Relaxed structures from a DFT study of the ligand transfer F* + AlCl(CH3)2 → CH3* + AlFCl(CH3), which hands CH3 to a top La atom (originally bonded to 9 F; already with 1 CH3 in place of as many F) on LaF3(0001)

They can include metastable forms and reference structures, such as a clean host or a free molecule. Learned potentials proposed many of the starting structures, and made any amorphous part.

A slab (CF80H3La27), relaxed in r2SCAN+rVV10 with the first 24 atoms held:
111
Lattice="12.3864 0 0 6.1932 10.727 0 0 0 27.5" pbc="T T F"
F 9.851 0.834 6.003
F 6.738 0.966 6.004
F 1.99 1.778 6.003
F 3.66 4.408 6.004
F 12.938 4.535 6
F 8.18 5.353 6.004
F 9.845 7.982 6
F 6.738 8.114 6.003
F 14.376 8.937 6
F 10.323 3.577 6.57
F 16.513 7.152 6.57
F 10.322 10.725 6.57
F 0 0 7.025
F 6.193 3.575 7.03
F 12.386 7.151 7.018
La 8.314 2.275 7.205
La 4.007 2.389 7.205
La 12.455 2.486 7.204
La 14.505 5.848 7.205
La 10.198 5.968 7.205
La 6.259 6.062 7.205
La 8.312 9.424 7.204
La 16.392 9.543 7.204
La 12.455 9.638 7.205
F 8.257 0 8.005
F 2.064 3.576 8.007
F 8.258 7.151 8.007
F 2.265 0.896 8.408
F 5.835 1.16 8.423
F 10.475 1.515 8.411
F 8.468 4.471 8.418
F 12.026 4.735 8.413
F 4.28 5.098 8.416
F 14.656 8.048 8.41
F 5.836 8.317 8.411
F 10.476 8.666 8.411
F 8.131 2.117 9.607
F 12.668 2.395 9.607
F 3.964 2.629 9.601
F 14.306 5.713 9.607
F 6.488 5.979 9.603
F 10.178 6.204 9.611
F 8.128 9.281 9.61
F 12.676 9.537 9.61
F 16.356 9.776 9.607
F 4.13 0.006 10.379
F 10.314 3.572 10.401
F 4.132 7.146 10.386
La 6.197 1.146 10.848
La 2.103 1.214 10.832
La 10.281 1.21 10.835
F 6.191 3.575 10.808
La 12.38 4.72 10.841
La 4.085 4.784 10.839
La 8.293 4.792 10.843
La 6.196 8.291 10.832
La 10.285 8.373 10.839
La 14.495 8.359 10.838
F 6.193 10.721 10.834
F 12.387 7.154 10.876
F 14.446 3.578 11.28
F 8.266 7.152 11.287
F 14.446 10.72 11.301
F 4.27 2.13 12.057
F 12.098 2.39 12.069
F 8.372 2.614 12.069
F 10.45 5.695 12.073
F 5.918 5.956 12.058
F 14.619 6.193 12.067
F 16.649 9.273 12.066
F 12.083 9.583 12.065
F 8.429 9.784 12.076
F 10.086 0.889 13.242
F 1.93 1.551 13.235
F 6.575 8.287 13.24
F 6.485 1.179 13.331
F 3.944 4.476 13.267
F 12.74 4.748 13.268
F 8.113 5.076 13.269
F 10.148 8.05 13.271
F 14.283 8.641 13.262
F 4.115 0.003 13.71
F 10.334 3.558 13.666
F 4.138 7.16 13.664
La 4.084 2.262 14.465
La 8.392 2.388 14.468
La 12.348 2.476 14.475
La 10.281 5.831 14.475
La 14.583 5.976 14.472
La 6.127 6.062 14.464
La 16.451 9.435 14.468
La 8.363 9.522 14.48
La 12.292 9.623 14.475
F 6.197 3.584 14.646
F 18.57 10.718 14.573
F 12.388 7.137 14.705
F 2.084 3.59 15.1
F 8.267 7.128 15.099
F 14.435 10.723 15.083
F 2.43 0.853 15.641
F 5.685 8.148 15.649
F 10.415 1.73 15.653
F 8.753 4.385 15.683
F 11.84 4.508 15.682
F 4.212 5.386 15.68
F 14.942 7.989 15.68
F 10.363 8.926 15.692
C 5.621 0.957 16.303
H 6.179 1.873 16.569
H 6.147 0.178 16.881
H 4.667 1.037 16.853

A slab (AlC3ClF80H9La27), relaxed in r2SCAN+rVV10 with the first 24 atoms held:
121
Lattice="12.3864 0 0 6.1932 10.727 0 0 0 27.5" pbc="T T F"
F 9.851 0.834 6.003
F 6.738 0.966 6.004
F 1.99 1.778 6.003
F 3.66 4.408 6.004
F 12.938 4.535 6
F 8.18 5.353 6.004
F 9.845 7.982 6
F 6.738 8.114 6.003
F 14.376 8.937 6
F 10.323 3.577 6.57
F 16.513 7.152 6.57
F 10.322 10.725 6.57
F 0 0 7.025
F 6.193 3.575 7.03
F 12.386 7.151 7.018
La 8.314 2.275 7.205
La 4.007 2.389 7.205
La 12.455 2.486 7.204
La 14.505 5.848 7.205
La 10.198 5.968 7.205
La 6.259 6.062 7.205
La 8.312 9.424 7.204
La 16.392 9.543 7.204
La 12.455 9.638 7.205
F 8.256 0.001 8.026
F 2.068 3.575 8.024
F 8.255 7.15 8.024
F 2.283 0.911 8.432
F 5.838 1.134 8.408
F 10.456 1.532 8.412
F 8.491 4.483 8.411
F 12.031 4.715 8.413
F 4.26 5.108 8.397
F 14.663 8.064 8.402
F 5.842 8.292 8.407
F 10.458 8.673 8.402
F 8.075 2.18 9.603
F 12.663 2.341 9.611
F 4.056 2.654 9.602
F 14.275 5.747 9.604
F 6.463 5.895 9.597
F 10.224 6.219 9.604
F 8.091 9.307 9.612
F 12.651 9.489 9.617
F 16.42 9.796 9.601
F 4.113 0.007 10.341
F 4.13 7.155 10.32
F 10.334 3.569 10.375
La 6.175 1.149 10.825
La 10.309 1.222 10.849
La 4.111 4.81 10.813
La 8.307 4.771 10.837
La 6.181 8.295 10.826
La 14.499 8.345 10.832
La 10.29 8.38 10.83
La 2.09 1.203 10.882
La 12.384 4.717 10.853
F 6.194 3.573 11.024
F 12.386 7.156 11.005
F 6.2 10.711 10.984
F 2.089 3.576 11.277
F 8.258 7.15 11.261
F 14.445 10.725 11.269
F 4.171 2.053 12.048
F 5.915 6.078 12.034
F 12.175 2.444 12.076
F 8.477 2.563 12.055
F 10.377 5.667 12.054
F 14.69 6.144 12.053
F 16.583 9.229 12.051
F 8.497 9.747 12.084
F 12.052 9.674 12.076
F 10.274 0.879 13.233
F 4.144 4.479 13.227
F 14.21 8.551 13.229
F 6.413 1.321 13.295
F 12.683 4.875 13.25
F 8.034 4.965 13.254
F 10.207 8.054 13.257
F 6.508 8.404 13.264
F 1.894 1.357 13.404
F 10.352 3.565 13.672
F 16.491 7.155 13.658
F 4.116 0.015 13.814
La 4.191 2.323 14.423
La 6.079 6.037 14.441
La 8.373 2.439 14.454
La 10.312 5.841 14.46
La 14.544 6.005 14.47
La 16.488 9.429 14.458
La 8.363 9.498 14.488
La 12.304 9.616 14.47
La 12.297 2.456 14.564
F 6.218 3.609 14.831
F 12.386 7.173 14.788
F 6.23 10.691 14.802
F 2.116 3.574 14.923
F 14.444 10.715 14.879
F 8.242 7.126 14.971
F 10.268 1.724 15.634
F 8.806 4.438 15.671
F 11.887 4.563 15.656
F 4.142 5.348 15.65
F 5.596 8.031 15.658
F 14.924 8.044 15.655
F 10.367 8.882 15.679
F 2.721 0.897 15.938
C 5.77 1.008 16.28
H 6.818 1.203 16.562
H 5.512 0.098 16.853
H 5.225 1.772 16.862
H 6.971 9.176 16.978
Cl 12.776 2.001 17.498
H 8.645 8.803 17.46
Al 2.135 0.656 17.627
C 7.805 9.489 17.616
H 7.444 9.267 18.628
H 3.69 2.379 18.744
C 3.385 1.348 18.946
H 4.294 0.751 19.045
H 2.901 1.362 19.928

A slab (AlC3ClF80H9La27), relaxed in r2SCAN+rVV10 with the first 24 atoms held:
121
Lattice="12.3864 0 0 6.1932 10.727 0 0 0 27.5" pbc="T T F"
F 9.851 0.834 6.003
F 6.738 0.966 6.004
F 1.99 1.778 6.003
F 3.66 4.408 6.004
F 12.938 4.535 6
F 8.18 5.353 6.004
F 9.845 7.982 6
F 6.738 8.114 6.003
F 14.376 8.937 6
F 10.323 3.577 6.57
F 16.513 7.152 6.57
F 10.322 10.725 6.57
F 0 0 7.025
F 6.193 3.575 7.03
F 12.386 7.151 7.018
La 8.314 2.275 7.205
La 4.007 2.389 7.205
La 12.455 2.486 7.204
La 14.505 5.848 7.205
La 10.198 5.968 7.205
La 6.259 6.062 7.205
La 8.312 9.424 7.204
La 16.392 9.543 7.204
La 12.455 9.638 7.205
F 8.258 0 8.021
F 14.449 3.577 8.022
F 8.258 7.15 8.021
F 2.282 0.909 8.409
F 5.836 1.142 8.42
F 10.459 1.52 8.408
F 8.481 4.483 8.415
F 12.026 4.714 8.398
F 4.264 5.099 8.43
F 14.671 8.064 8.398
F 5.837 8.298 8.409
F 10.457 8.681 8.408
F 8.092 2.154 9.606
F 12.656 2.347 9.602
F 4.014 2.641 9.611
F 14.258 5.759 9.598
F 6.479 5.932 9.607
F 10.237 6.222 9.599
F 8.089 9.318 9.609
F 12.659 9.489 9.603
F 16.406 9.788 9.615
F 4.135 7.137 10.342
F 4.129 0.018 10.364
F 10.311 3.572 10.352
La 2.103 1.212 10.839
La 10.29 1.226 10.837
La 12.36 4.729 10.813
La 8.298 4.786 10.84
La 6.182 8.289 10.841
La 14.5 8.35 10.817
La 10.296 8.388 10.839
La 6.185 1.157 10.853
F 6.199 3.58 10.949
La 4.109 4.791 10.874
F 12.389 7.156 11.005
F 18.575 10.721 10.979
F 14.443 3.592 11.27
F 8.265 7.157 11.266
F 14.452 10.72 11.281
F 10.376 5.672 12.04
F 14.699 6.16 12.04
F 12.094 9.655 12.049
F 4.206 2.151 12.073
F 12.118 2.473 12.054
F 8.438 2.581 12.063
F 5.91 6.032 12.073
F 16.578 9.192 12.075
F 8.485 9.748 12.068
F 10.226 0.88 13.233
F 1.867 1.44 13.245
F 12.652 4.897 13.227
F 14.212 8.496 13.239
F 6.453 1.261 13.312
F 8.066 5.022 13.266
F 10.264 8.06 13.258
F 6.52 8.381 13.261
F 4.02 4.517 13.369
F 10.341 3.55 13.639
F 4.123 0.028 13.696
F 4.148 7.115 13.767
La 10.314 5.824 14.445
La 14.48 6.045 14.406
La 4.103 2.262 14.491
La 8.383 2.411 14.467
La 12.318 2.452 14.466
La 6.188 6.066 14.525
La 16.487 9.415 14.472
La 8.365 9.577 14.476
La 12.283 9.618 14.459
F 6.177 3.603 14.723
F 18.574 10.724 14.74
F 12.357 7.154 14.829
F 14.459 10.716 14.936
F 14.445 3.62 14.959
F 8.301 7.162 14.972
F 8.844 4.397 15.641
F 11.886 4.489 15.647
F 2.48 0.901 15.659
F 10.371 1.755 15.651
F 14.905 8.029 15.655
F 5.677 8.132 15.676
F 10.331 8.98 15.681
F 4.023 5.456 15.904
C 5.698 0.887 16.275
H 6.141 1.852 16.58
H 6.332 0.16 16.813
H 4.748 0.822 16.828
Cl 6.514 5.443 17.465
H 2.732 3.299 17.635
Al 4.307 5.337 17.697
H 4.393 2.741 17.868
C 3.685 3.534 18.125
H 16.398 7.837 18.123
H 14.876 7.007 18.426
C 15.961 6.927 18.541
H 3.502 3.425 19.199
H 16.165 6.933 19.616

A slab (C2F79H6La27), relaxed in r2SCAN+rVV10 with the first 24 atoms held:
114
Lattice="12.3864 0 0 6.1932 10.727 0 0 0 27.5" pbc="T T F"
F 9.851 0.834 6.003
F 6.738 0.966 6.004
F 1.99 1.778 6.003
F 3.66 4.408 6.004
F 12.938 4.535 6
F 8.18 5.353 6.004
F 9.845 7.982 6
F 6.738 8.114 6.003
F 14.376 8.937 6
F 10.323 3.577 6.57
F 16.513 7.152 6.57
F 10.322 10.725 6.57
F 0 0 7.025
F 6.193 3.575 7.03
F 12.386 7.151 7.018
La 8.314 2.275 7.205
La 4.007 2.389 7.205
La 12.455 2.486 7.204
La 14.505 5.848 7.205
La 10.198 5.968 7.205
La 6.259 6.062 7.205
La 8.312 9.424 7.204
La 16.392 9.543 7.204
La 12.455 9.638 7.205
F 14.448 3.583 8.005
F 8.266 7.149 8.005
F 14.445 10.722 8.005
F 2.249 0.897 8.4
F 5.832 1.153 8.431
F 10.483 1.501 8.4
F 8.477 4.472 8.426
F 12.022 4.731 8.413
F 4.275 5.098 8.429
F 14.659 8.047 8.411
F 5.846 8.331 8.4
F 10.474 8.674 8.413
F 8.163 2.091 9.596
F 12.657 2.421 9.607
F 3.921 2.613 9.594
F 14.284 5.745 9.62
F 6.499 6.021 9.589
F 10.22 6.207 9.622
F 8.155 9.282 9.61
F 12.653 9.501 9.622
F 16.344 9.752 9.608
F 4.124 0.032 10.424
F 10.297 3.557 10.431
F 4.154 7.138 10.405
F 6.193 3.578 10.611
F 6.19 10.722 10.702
La 2.081 1.226 10.817
La 6.21 1.162 10.848
La 10.28 1.19 10.814
La 12.36 4.72 10.847
La 4.091 4.767 10.844
La 8.276 4.798 10.843
La 6.213 8.302 10.815
La 14.506 8.342 10.844
La 10.295 8.39 10.846
F 12.39 7.152 10.979
F 8.294 7.148 11.246
F 14.437 3.606 11.253
F 14.428 10.698 11.253
F 5.954 5.852 12.04
F 4.35 2.258 12.052
F 12.1 2.336 12.079
F 8.247 2.632 12.057
F 10.435 5.652 12.096
F 14.689 6.203 12.088
F 16.691 9.284 12.083
F 12.052 9.612 12.092
F 8.374 9.811 12.088
F 9.851 0.858 13.154
F 2.025 1.757 13.161
F 6.703 8.099 13.161
F 12.749 4.758 13.288
F 8.138 5.028 13.306
F 10.142 8.036 13.294
F 14.269 8.64 13.287
F 6.43 1.17 13.369
F 4.006 4.569 13.367
F 4.014 0.016 13.739
F 10.363 3.467 13.697
F 4.201 7.238 13.74
F 12.377 0.005 14.052
La 4.072 2.278 14.448
La 8.38 2.364 14.447
La 6.134 6.052 14.442
La 12.46 2.443 14.49
La 10.307 5.764 14.486
La 14.623 6.059 14.487
La 8.258 9.442 14.5
La 12.206 9.624 14.489
La 16.429 9.566 14.494
F 6.208 3.573 14.646
F 12.375 7.139 14.781
F 8.137 0.017 15.138
F 2.147 3.663 15.138
F 8.287 7.033 15.145
F 2.091 0.913 15.539
F 10.524 1.387 15.533
F 5.934 8.465 15.54
F 8.827 4.278 15.723
F 11.829 4.424 15.714
F 14.998 8.059 15.721
F 10.282 8.961 15.723
C 5.444 0.949 16.327
C 4.295 5.535 16.321
H 5.932 1.901 16.605
H 4.879 4.639 16.601
H 4.459 0.965 16.828
H 4.8 6.382 16.819
H 5.998 0.206 16.922
H 3.377 5.424 16.92

A slab (AlC3ClF80H9La27), relaxed in r2SCAN+rVV10 with the first 24 atoms held:
121
Lattice="12.3864 0 0 6.1932 10.727 0 0 0 27.5" pbc="T T F"
F 9.851 0.834 6.003
F 6.738 0.966 6.004
F 1.99 1.778 6.003
F 3.66 4.408 6.004
F 12.938 4.535 6
F 8.18 5.353 6.004
F 9.845 7.982 6
F 6.738 8.114 6.003
F 14.376 8.937 6
F 10.323 3.577 6.57
F 16.513 7.152 6.57
F 10.322 10.725 6.57
F 0 0 7.025
F 6.193 3.575 7.03
F 12.386 7.151 7.018
La 8.314 2.275 7.205
La 4.007 2.389 7.205
La 12.455 2.486 7.204
La 14.505 5.848 7.205
La 10.198 5.968 7.205
La 6.259 6.062 7.205
La 8.312 9.424 7.204
La 16.392 9.543 7.204
La 12.455 9.638 7.205
F 8.259 0.001 8.03
F 2.064 3.576 8.029
F 8.256 7.151 8.028
F 2.292 0.913 8.409
F 5.838 1.134 8.419
F 10.447 1.525 8.406
F 8.489 4.488 8.402
F 12.029 4.709 8.406
F 4.253 5.102 8.428
F 14.679 8.066 8.399
F 5.84 8.288 8.401
F 10.446 8.681 8.405
F 8.065 2.19 9.604
F 12.65 2.317 9.601
F 4.045 2.648 9.612
F 14.247 5.771 9.605
F 6.471 5.903 9.601
F 10.243 6.223 9.6
F 8.071 9.337 9.605
F 12.652 9.462 9.6
F 16.442 9.791 9.612
F 10.318 3.571 10.34
F 4.128 7.134 10.329
F 4.128 0.015 10.35
La 2.102 1.199 10.843
La 10.297 1.227 10.835
La 12.362 4.735 10.835
La 8.302 4.77 10.819
La 6.169 8.305 10.821
La 14.49 8.327 10.831
La 10.294 8.386 10.836
La 6.174 1.166 10.851
La 4.093 4.793 10.874
F 6.192 3.588 11.035
F 12.378 7.153 11.043
F 18.573 10.723 11.034
F 14.44 3.579 11.26
F 8.252 7.151 11.252
F 14.451 10.717 11.259
F 10.343 5.657 12.043
F 12.096 9.688 12.044
F 4.151 2.129 12.075
F 8.467 2.54 12.058
F 12.121 2.52 12.05
F 5.899 6.096 12.052
F 14.711 6.115 12.063
F 16.539 9.175 12.069
F 8.509 9.719 12.058
F 10.362 0.877 13.227
F 8.009 4.946 13.235
F 10.297 8.053 13.248
F 14.16 8.437 13.232
F 1.805 1.334 13.254
F 6.4 1.362 13.308
F 12.622 4.94 13.261
F 6.464 8.453 13.252
F 4.164 4.508 13.371
F 10.301 3.552 13.642
F 4.14 0.025 13.701
F 4.113 7.107 13.779
La 10.306 5.823 14.449
La 6.154 6.049 14.426
La 4.147 2.256 14.501
La 8.353 2.433 14.469
La 12.286 2.434 14.46
La 14.458 6.055 14.51
La 16.531 9.42 14.464
La 8.367 9.599 14.469
La 12.288 9.586 14.452
F 8.275 0.004 14.79
F 2.078 3.594 14.853
F 6.192 3.621 14.912
F 8.268 7.153 14.9
F 12.335 7.151 14.877
F 6.199 10.717 14.891
F 10.31 1.754 15.65
F 11.783 4.416 15.64
F 14.95 8.144 15.644
F 2.55 0.902 15.67
F 8.744 4.468 15.655
F 5.708 8.034 15.67
F 10.305 8.963 15.671
F 4.195 5.384 15.914
C 5.796 0.828 16.275
H 6.319 1.752 16.573
H 6.394 0.05 16.784
H 4.871 0.835 16.869
H 3.287 2.66 17.391
Cl 14.043 5.735 17.456
Al 3.797 5.202 17.679
H 4.914 2.886 18.064
C 3.898 3.289 18.051
H 4.638 7.54 18.272
H 5.942 6.374 18.467
C 4.867 6.527 18.614
H 3.491 3.103 19.052
H 4.696 6.499 19.693
